With one-shot HSE06 on r2SCAN+rVV10 orbitals and geometries, we obtain for a (0001)-cut slab of B4 (wurtzite, P63mc) ZnO with 7 cationic layers and vacuum on both sides (2 × 2, OH⁻ and H⁺ adsorbed on the positive and negative faces respectively, 2 of each per cell, 1 Mg for Zn per 36 Å² cell in the middle layers) (remark: not checked against measurements; sensitive to the arrangement of H; the k-mesh can miss a band edge) an ionization potential (IP) on the positive-polarization side of 5.31 eV, an IE of the P⁻ face of 5.71 eV, an E_vac − E_CBM at the positive polar face of 2.69 eV, an electron affinity (EA) on the face with negative polarisation charge of 3.08 eV and a calculated VBM–CBM gap (counting any surface states) of 2.6 eV.

Calculations on a free-standing HfO₂ slab (parent phase: polar orthorhombic Pca21, orientation: (100), cation layers: 6) (polar c axis, 1×2 surface cell (51 Å²), unpassivated, 2 Dy_Hf + 1 V_O per cell, Dy in the surface cation layer) with one-shot HSE06 on r2SCAN+rVV10 orbitals and geometries (remark: not checked against measurements; the doped film is only metastable; the k-mesh can miss a band edge; 4f levels left out) yield an ionization energy (IE) on the side nearer the dopant atoms of 7.39 eV, an ionization energy I of the face farther from the dopants of 8.44 eV, an EA (surface nearest the dopants) of 2.63 eV, an E_vac − E_CBM at the far surface of 3.68 eV and a calculated VBM–CBM gap (counting any surface states) of 4.8 eV.

Calculations on a free-standing (0001) film of 6 cation layers cut from wurtzite (P63mc) AlN (2×2 cell, with 1 × (Cl⁻ added on the positive face and H⁺ added on the negative face) per 33 Å² cell, faces named by its polarization as cut) with one-shot HSE06 on r2SCAN+rVV10 orbitals and geometries (remark: not checked against measurements; the film left that phase as it relaxed, and what it became depends on the search; sensitive to the arrangement of H; the k-mesh can miss a band edge) yield an ionization potential (IP) on the positive-polarization side of 8.37 eV, an IE of the P⁻ face of 4.39 eV, an E_vac − E_CBM at the positive polar face of 5.11 eV, an electron affinity (EA) on the face with negative polarisation charge of 1.12 eV and a calculated VBM–CBM gap (counting any surface states) of 3.3 eV.

With r2SCAN+rVV10, we obtain for a free-standing GeO₂(101) thin film (rutile, P42/mnm, 6 cation layers) ((2×1) surface cell of 46 Å², 6 H₂O adsorbed per side) (remark: not checked against measurements; some molecules are loosely bound and turn easily; sensitive to the arrangement of H; the k-mesh can miss a band edge) a mean ionization potential (IP) of the top and bottom surfaces of 6.37 eV, a χ (mean of both faces) of 3.46 eV and a calculated VBM–CBM gap (counting any surface states) of 2.9 eV.

With r2SCAN+rVV10, we obtain for a free-standing (111) film of 6 cation layers cut from polar orthorhombic (Pca21) ZrO2 (polar axis c, with 1 × (OH⁻ added on the positive face and H⁺ added on the negative face), doped with 2 Y for Zr and 1 O vacancy per 46 Å² cell, dopants in the middle layers) (remark: not checked against measurements; sensitive to the arrangement of H; the k-mesh can miss a band edge) an ionization potential (IP) on the positive-polarization side of 6.54 eV, an IE of the P⁻ face of 5.50 eV, an E_vac − E_CBM at the positive polar face of 2.85 eV, an electron affinity (EA) on the face with negative polarisation charge of 1.81 eV and a calculated VBM–CBM gap (counting any surface states) of 3.7 eV.

Calculations on a free-standing (0001) film of 7 cation layers cut from wurtzite (P63mc) ZnO (2×2 cell, with 2 × (OH⁻ added on the positive face and H⁺ added on the negative face), doped with 2 N for O and 1 O vacancy per 36 Å² cell, dopants in the outermost cation layer at the polarization's negative face) with r2SCAN+rVV10 (remark: not checked against measurements; sensitive to the arrangement of H; the k-mesh can miss a band edge) yield an ionization potential (IP) on the positive-polarization side of 3.71 eV, an IE of the P⁻ face of 4.52 eV, an E_vac − E_CBM at the positive polar face of 3.25 eV, an electron affinity (EA) on the face with negative polarisation charge of 4.07 eV and a calculated VBM–CBM gap (counting any surface states) of 0.5 eV.

With one-shot HSE06 on r2SCAN+rVV10 orbitals and geometries, we obtain for a free-standing Hf₀.₅Zr₀.₅O₂ slab (parent phase: polar orthorhombic Pca21, orientation: (001), cation layers: 6) (P ∥ c, Hf/Zr layer-ordered, 1×2 supercell, passivated by 2 OH⁻ on the +P face and 2 H⁺ on the −P face, 2 In_Hf + 1 V_O per 53 Å², dopants in the top cation layer of the −P face) (remark: not checked against measurements; includes a lasting rearrangement of the host; sensitive to the arrangement of H; the k-mesh can miss a band edge) an ionization potential (IP) on the positive-polarization side of 7.37 eV, an IE of the P⁻ face of 6.45 eV, an E_vac − E_CBM at the positive polar face of 3.21 eV, an electron affinity (EA) on the face with negative polarisation charge of 2.29 eV and a calculated VBM–CBM gap (counting any surface states) of 4.2 eV.

Calculations on an unsupported orthorhombic TiO₂(110) film (α-PbO₂ type, Pbcn, 4 cation layers) (indexed in a 4.5 × 5.5 × 4.9 Å basis, double-sided HF adsorption, 2 per side per 35 Å² cell) with r2SCAN+rVV10 (remark: the same calculation in HSE06 missed its lab check; sensitive to the arrangement of H; the k-mesh can miss a band edge) yield an ionization energy from the bulk VBM averaged over both surfaces of 8.09 eV.